Calculated properties

formula; system; theory; remark; ionization energy [eV]
HfZrS4; isolated sheet, biaxially strained in plane by -1%; DFT (PBEsol); -; 6.3
NbWReS6; isolated sheet, biaxially strained in plane by +2.4%; HSE06@PBE; -; 5.8
tungsten disulfide (WS2); isolated sheet; DFT (PBEsol); -; 5.7
Ga6Te3Se2S; isolated sheet, biaxially strained in plane by +1%; HSE06@PBE; doubtful; 6.0
In5GaTe2Se4; isolated sheet, biaxially strained in plane by -1.5%; revPBE; doubtful; 5.1
BiSb3Se2Te4; isolated sheet; DFT (PBE); -; 5.1
germanium monosulfide (GeS); isolated sheet; DFT (PBE); -; 5.1
InSe; sheet, -0.75% biaxial strain in its plane; PW91; -; 6.0
zinc aluminum selenide (ZnAl2Se4); isolated sheet; revPBE; -; 4.7
HfSSe; isolated sheet, biaxially strained in plane by -1%; DFT (r2SCAN); -; 6.1
SbNbC2; isolated sheet; LDA+U; doubtful; 6.1
molybdenum sulfide selenide (MoSeS); isolated sheet; DFT-LDA; doubtful; 5.5
WMoTe4; isolated sheet; DFT (r2SCAN); -; 4.9
Ge2SSe; isolated sheet; DFT (PBE); -; 4.7
germanium diselenide (GeSe2); isolated sheet; DFT (r2SCAN); -; 5.9
HfPtSSe3; isolated sheet; DFT (r2SCAN); doubtful; 5.7
BiSbS3; sheet, on the lattice of BiSbSe3; DFT (PBEsol); doubtful; 6.2
SnSiS2Se2; isolated sheet; DFT-LDA; doubtful; 6.2
ZnBi2Te4; sheet, +3.6% biaxial strain in its plane; revPBE; -; 5.3
molybdenum diselenide (MoSe2); isolated sheet; revPBE; -; 5.2
Pt4Se3S3Te2; isolated sheet; DFT (r2SCAN); doubtful; 5.0
GeC; sheet, -0.8% uniaxial strain along a shortest lattice vector; PBE+D3; -; 4.5
Sn3GeS8; isolated sheet, uniaxial strain ε_xx = +1%, x ∥ shortest lattice vector; DFT (r2SCAN); -; 7.0
CaSn3O4; isolated sheet; HSE06@PBE; doubtful; 5.8
MoSeTe; isolated sheet; rSCAN; doubtful; 5.0
Sn2Ge2SeTe3; isolated sheet, biaxially strained in plane by -0.8%; HSE03; doubtful: the step to a band edge, which was taken from another method's bands, may not hold here; 3.9
GeSb2SeTe3; isolated sheet, ε_xx = +2%, other strain components zero, x ∥ shortest lattice vector; r²SCAN+rVV10; doubtful; 6.1
CoSBr; isolated sheet; DFT (r2SCAN); -; 5.7
HfSnS4; sheet, +3% uniaxial strain along a shortest lattice vector; DFT-LDA; -; 6.7
Sb2SeTe2; sheet, +0.8% biaxial strain in its plane; DFT (r2SCAN); doubtful: the k-points may have missed a band edge, or a crossing of bands; 5.1
Zr3SSe5; isolated sheet; DFT-LDA; doubtful; 5.8
cadmium fluoride (CdF2); isolated sheet; DFT (PBEsol); -; 8.8